At the DFT (PBEsol) level, the band of the symmetric N-C stretch of CH3 bonded to N (3 modes per cell) at the reacting site after the step N-H* + Hf(NMe2)4 → N-Hf(NMe2)3* + HNMe2 on AlN(101̄0) fully covered with Al–NH₂ and N–H groups (one adsorbate per top-layer Al or N) (0.9 nm² per periodic cell) (remark: not checked against measurements; the product may have lower forms; rough, from few k-points) shows an IIR per cell (in-plane, x + y) of 440 km/mol.

At the rev-vdW-DF2 level, the band of the N-C stretch of CH3 bonded to N (mixed with the C-C stretch of CH3 bonded to C; N-C stretch of CH2 bonded to C and N; 2 modes per cell) at the reacting site after the step N-H* + Hf(NEtMe)4 → N-Hf(NEtMe)3* + HNEtMe on NH₂/H-terminated Si(100)-(2×1) (one of each per dimer, all NH₂ on the same side of the dimer row) (1.2 nm² per periodic cell) (remark: not checked against measurements; the product may have lower forms) shows an IR intensity per cell from the dynamic dipole normal to the surface of 6.9 km/mol.

According to rev-vdW-DF2, the band of the symmetric C-H stretch of CH3 bonded to C (2 modes per cell) at the reacting site after the step Ru(dmbd)(CO)3 → Ru(dmbd)(CO)2* + CO* (dmbd = 2,3-dimethylbutadiene) on clean W(110) surface (1.1 nm² per periodic cell) (remark: not checked against measurements; the product may have lower forms) has an IR intensity per cell from the dynamic dipole normal to the surface of 3.6 km/mol.

According to DFT (PBEsol), the band of the Si-O stretch of OH bonded to Si (mixed with the bend of OH bonded to Si; motion of the slab's own bonds; the lower in wavenumber of 2 such; one mode per cell) at the reacting site after the step O-H* + Hf(MeCp)2Me(OMe) → O-Hf(MeCp)2Me* + MeOH on α-cristobalite SiO2(101) with 4.9 single silanols per nm² (1.6 nm² cell) (remark: not checked against measurements; the product may have lower forms; rough, from few k-points) has an IIR per cell (in-plane, x + y) of 82 km/mol.

At the r²SCAN+rVV10 level, the band of the bend of OH bonded to Ga and In (the highest in wavenumber of 5 such; one mode per cell) at the reacting site after the step O-SiH2(NEt2)* + H2O → O-SiH2(OH)* + HNEt2 (earlier: SiH2(NEt2)2 binds at O-H and loses NEt2 as HNEt2) on amorphous InGaZnO₄ with 6.9 OH/nm² (1.2 nm² per periodic cell) (remark: not checked against measurements; one small patch, and a learned potential made the glass; the product may have lower forms) shows an IR intensity per cell from the dynamic dipole normal to the surface of 7.0 km/mol.

At the r²SCAN+rVV10 level, the band of the symmetric N-H stretch of weakly hydrogen-bonded NH2 bonded to two Hf (one mode per cell) at the reacting site after the step N-H* + MoO2Cl2 → N-MoO2Cl* + HCl on amine-functionalized monoclinic HfO₂(001) (3.8 bridging NH₂ per nm², 3.8 bridging OH per nm²) (1.1 nm² per periodic cell) (remark: not checked against measurements; the product may have lower forms) shows an IR intensity per cell from the dynamic dipole normal to the surface of 9.6 km/mol.

At the DFT (PBEsol) level, the band of the C-H stretch of CH2 bonded to C and three Ru (the lower in wavenumber of 2 such; one mode per cell) at the reacting site after the step ZnEt* → Zn* + Et* (earlier: ZnEt2 dissociates at its bond to Et) on bare Ru(0001) (1.0 nm² cell) (remark: not checked against measurements; the product may have lower forms) shows an IR intensity per cell from the dynamic dipole normal to the surface of 1.1 km/mol.

According to rev-vdW-DF2, the band of the O-H stretch of OH bonded to three La (the higher in wavenumber of 2 such; 3 modes per cell) at the reacting site before the step O-H* + MoO2Cl2 → O-MoO2Cl* + HCl on hydroxylated hexagonal La₂O₃(0001) surface with 10.0 OH/nm² (1.2 nm² per periodic cell) (remark: not checked against measurements; one of several forms of this termination) has an IR intensity per cell from the dynamic dipole normal to the surface of 20 km/mol.

At the rev-vdW-DF2 level, the band of the bend of GeH bonded to three Ge (8 modes per cell) at the reacting site after the step Ge-H* + SiMe3(NMe2) → Ge-SiMe3* + HNMe2 on Ge(111), with one H on each top Ge atom (1.2 nm² cell) (remark: not checked against measurements; the product may have lower forms) shows an IR intensity per cell from the dynamic dipole normal to the surface of 0.6 km/mol.

According to DFT (PBEsol), the band of the rock of CH3 bonded to Si (mixed with the antisymmetric Si-C stretch of CH3 bonded to Si; the 2nd highest in wavenumber of 3 such; 2 modes per cell) at the reacting site after the step Si-H* + SiMe3(NMe2) → Si-SiMe3* + HNMe2 on 4H-SiC(0001) surface with each topmost Si atom terminated by one H (1.0 nm² per periodic cell) (remark: not checked against measurements; the product may have lower forms) has an IR intensity per cell from the dynamic dipole normal to the surface of 0.0 km/mol.

At the r²SCAN+rVV10 level, the band of the Al-O stretch of OH bonded to two Al (2 modes per cell) at the reacting site after the step O-H* + Si(nPr)Cl3 → O-Si(nPr)Cl2* + HCl on α-Al₂O₃(0001) (hydroxylated, bridging OH: 15.3 nm⁻²) (1.4 nm² per periodic cell) (remark: not checked against measurements; the product may have lower forms; less sure, as it couples to atoms that were held) shows an IR intensity per cell from the dynamic dipole normal to the surface of 16 km/mol.

At the DFT (PBEsol) level, the band of the symmetric Si-C stretch of CH3 bonded to Si (one mode per cell) at the reacting site after the step SiMe3(NMe2) → SiMe3* + NMe2* on clean Au(111) surface (1.2 nm² per periodic cell) (remark: not checked against measurements; the real surface's full reconstruction is left out; the product may have lower forms) shows an IR intensity per cell from the dynamic dipole normal to the surface of 11 km/mol.

At the DFT (PBEsol) level, the band of the rock of NH2 bonded to two Mo (mixed with the twist of NH2 bonded to two Mo; 2 modes per cell) at the reacting site after the step N2H4 → NH2* + NH2* (N2H4 dissociates at its N-N bond) on clean Mo(110) surface (1.1 nm² per periodic cell) (remark: not checked against measurements; the product may have lower forms) shows an IR intensity per cell from the dynamic dipole normal to the surface of 0.1 km/mol.

According to r²SCAN+rVV10, the band of the Al-Cl stretch of Cl bonded to Al (one mode per cell) at the reacting site after the step AlCl3 → AlCl2* + Cl* on clean Rh(111) surface (1.0 nm² per periodic cell) (remark: not checked against measurements; the product may have lower forms) has an IR intensity per cell from the dynamic dipole normal to the surface of 50 km/mol.

According to DFT (PBEsol), the band of the umbrella of CH3 bonded to N (mixed with the antisymmetric deformation of CH3 bonded to N; 7 modes per cell) at the reacting site after the step Hf(NMe2)4 → Hf(NMe2)3* + NMe2* on bare GaN(10-10) (1.0 nm² cell) (remark: not checked against measurements; the product may have lower forms; rough, from few k-points) has an IIR per cell (in-plane, x + y) of 75 km/mol.

At the r²SCAN+rVV10 level, the band of the scissor of NH2 bonded to Si (6 modes per cell) at the reacting site before the step N-H* + HfBr4 → N-HfBr3* + HBr on β-Si₃N₄(0001) functionalized with NH₂ at 6.0/nm² and NH at 6.0/nm² (1.5 nm² per periodic cell) (remark: not checked against measurements) shows an IR intensity per cell from the dynamic dipole normal to the surface of 190 km/mol.

According to r²SCAN+rVV10, the band of the symmetric Mo-O stretch of O bonded to Ir and Mo (one mode per cell) at the reacting site before the step MoO2Cl* → MoO2* + Cl* (earlier: MoO2Cl2 dissociates at its bond to Cl) on bare Ir(111) (1.0 nm² cell) (remark: not checked against measurements) has an IR intensity per cell from the dynamic dipole normal to the surface of 1.0 km/mol.

At the DFT (PBEsol) level, the band of the skeletal bend at Mo bonded to Cl and three O (mixed with the skeletal bend at In bonded to six O; In-O stretch of O bonded to In and Mo; 2 modes per cell) at the reacting site after the step O-H* + MoO2Cl2 → O-MoO2Cl* + HCl on hydroxylated bixbyite In₂O₃(111) surface with 3.4 bridging OH/nm² (1.8 nm² per periodic cell) (remark: not checked against measurements; noisy force constants; the product may have lower forms; rough, from few k-points) shows an IIR per cell (in-plane, x + y) of 37 km/mol.